| formula | space group | theory | frequency of the highest phonon mode [cm^-1] | average phonon frequency ⟨ω⟩ [cm^-1] | T_D derived from the average phonon frequency [K] | largest phonon band gap [cm^-1] | phonon zero-point energy E_ZP [meV per atom] | specific isochoric heat capacity c_v at T = 298 K [J/(g K)] |
|---|---|---|---|---|---|---|---|---|
| manganese aluminum chromium selenide MnAlCr₂Se₆ | R3, No. 146 | r2SCAN meta-GGA | 279 | 170 | 326 | 9 | 31.6 | 0.355 |